First-principles data

r2SCAN+U run on Eu3TaAs3O (Pnma, no. 62) finished: Weiss temperature θ_W = 2.9 K
DFT (r2SCAN) run on Ca4AuBi (P2_1/m, no. 11), Mössbauer signal from 197Au nuclei finished: gold quadrupole splitting Δ = -2.53 mm/s, EFG V_zz (Au) = -23.2 ×10²¹ V/m², asymmetry parameter η of the Au EFG tensor = 0.38
HSE06+SOC run on Bi2Sb2Te3Se3 (R3m) finished: relaxation-time-normalized electrical conductivity of the undoped crystal at 600 K = 1.1 ×10¹⁸ per Ω m s, relaxation-time-normalized electrical conductivity of the undoped crystal at 900 K = 2.4 ×10¹⁸ per Ω m s
r2SCAN+SOC run on RhPd2Pt9 (P4/mmm, no. 123) finished: magnetocrystalline anisotropy constant = -2.17 MJ/m³, E_MCA = -2.5 meV per magnetic atom
hybrid DFT (HSE06) run on ZnSi0.375Sn0.625As2 (I-42d, no. 122), configurationally random alloy finished: calculated bandgap bowing coefficient b = 0.40 eV
DFT (r2SCAN) run on Cu3Mo2O9 (P-1, no. 2), at 300 K finished: τ_median of heat carriers along the axis of largest κ = 1.7 ps
r2SCAN+rVV10 run on P6/mmm SrAg5(11-21) on P3221 SiO2(10-10) finished: shortest nearest-neighbor distance across the interface = 2.30 Å
hybrid DFT (HSE06) run on As2Te2Se (R-3m), Te vacancy (remark: further charges may be stable) finished: ε(2+/0) − E_v = 0.62 eV, E_c − ε(2+/0) = 0.20 eV
r2SCAN+rVV10 run on OsC6N4H8Cl4 (P-1) finished: EFG V_zz (Os) = 48.6 ×10²¹ V/m², asymmetry parameter η of the Os EFG tensor = 0.74, Os quadrupolar coupling constant C_Q (absolute value) = 1010 MHz, highest zero-field quadrupole resonance frequency of the Os nuclei = 550 MHz
r2SCAN+U run on Ca2NiOsO6 (P21/c) finished: EFG V_zz (Os) = 21.7 ×10²¹ V/m², asymmetry parameter η of the Os EFG tensor = 0.43, Os quadrupolar coupling constant C_Q (absolute value) = 452 MHz, highest zero-field quadrupole resonance frequency of the Os nuclei = 233 MHz
r2SCAN+SOC run on Y2CoNiZn (Imm2, no. 44) finished: magnetocrystalline anisotropy constant = 0.13 MJ/m³, E_MCA = 0.077 meV per magnetic atom
r2SCAN+SOC run on V2Ni8Pt (C2/m) finished: magnetocrystalline anisotropy constant = 0.64 MJ/m³, E_MCA = 0.082 meV per magnetic atom, magnetocrystalline anisotropy field μ₀H_A = 6.9 T, dimensionless magnetic hardness (κ) = 3.83, theoretical (BH)_max = 11 kJ/m³
r2SCAN+SOC run on V2CSe2 (P-3m1) finished: magnetocrystalline anisotropy constant = 0.048 MJ/m³, E_MCA = 0.011 meV per magnetic atom
DFT (r2SCAN) run on Sr2PtZn3Sn4 (P-4m2, no. 115) finished: EFG V_zz (Pt) = -4.03 ×10²¹ V/m², asymmetry parameter η of the Pt EFG tensor = 0.00
r2SCAN with HSE06 band edges run on GaF3 (R-3c), Mg on Ga's site, in the growth that favours it most (remark: further charges may be stable) finished: formation energy at the VBM for charge state 0 = 1.10 eV
r2SCAN+rVV10 run on I-42d ZnSnAs2(100) on F-43m GaSb(100), fit 2 (remark: not checked against measurements) finished: valence-band edge of ZnSnAs2 above that of GaSb = -0.33 eV, conduction-band edge of ZnSnAs2 above that of GaSb = -0.35 eV